BiCdS2Cl [C2/m] / DFT-r2SCAN / formation energy from the elements -0.82 eV/atom
Hg2CdSSe2 [Cmc2_1] / DFT-r2SCAN / formation energy from the elements -0.42 eV/atom
MgGeO3 ilmenite / TM / formation energy from the elements -2.29 eV/atom [measured: MgGeO3 (phase not stated): formation enthalpy = -1208.3 kJ/mol (298 K)]
In4Se3S2 [C2/m] / MACE-MPA-0 (machine-learned potential) / formation energy from the elements -0.49 eV/atom
Ag2Au2La [I4/mmm] / r2SCAN+SOC / formation energy from the elements -0.49 eV/atom
Co6WTa3 [P1] / DFT-PBEsol / formation energy from the elements -0.17 eV/atom
La4H3FCl8 [Imm2] / DFT-r2SCAN (remark: doubtful: it includes the strain energy of another functional's geometry) / formation energy from the elements -2.42 eV/atom
Ga2AlTl3Se4Te2 [Cm] / PET-OMAD-S+D3(BJ) (machine-learned potential) / formation energy from the elements -0.24 eV/atom
Rh6Mn2B [Fm-3m] / PET-OMat-S (machine-learned potential) / formation energy from the elements -0.15 eV/atom
Cu4Ag [I4/mmm] / DFT-r2SCAN / formation energy from the elements 0.07 eV/atom
RuOsNa2F12 [C2] / DFT-PBEsol / formation energy from the elements -2.10 eV/atom
Al3LaO6 [C2/c] / PBEsol+D3(BJ) (remark: doubtful: it includes the strain energy of another functional's geometry) / formation energy from the elements -3.09 eV/atom